Computed values

Within DFT (r2SCAN), Ca2ZnH3O3F3 (Cm) (remark: doubtful: the cell and its end members may not have kept one structure) is found to have an energy relative to the composition-weighted average of CaHOF and ZnHOF in their R3m forms of 8.533 meV atom⁻¹.